Computed values

amorphous Si₃N₄ surface with 4.3 NH₂ nm⁻² and 4.3 NH nm⁻², reaction N-H* + Hf(MeCp)2Me2 → N-Hf(MeCp)2Me* + CH4 (Hf(MeCp)2Me2 = dimethylbis(methylcyclopentadienyl)hafnium) at a full inhibitor layer of acetylacetone (enol) (bound by Hacac + NH2* → C5H7O2* + NH3; 3.4 per nm²), simulation cell cross-section 1.16 nm² by optB88-vdW//r2SCAN+rVV10 (remark: not checked against measurements; from a constrained structure, not a true saddle; its edge-sharing tetrahedra may be unusually reactive; one patch of a glass that a learned potential made; the slab has a lower form) => ETS relative to the separated reactants 7.56 eV, activation barrier from the adsorbed state 8.54 eV, increase in TS energy caused by the inhibitor, relative to the uninhibited surface, each at its best site 7.55 eV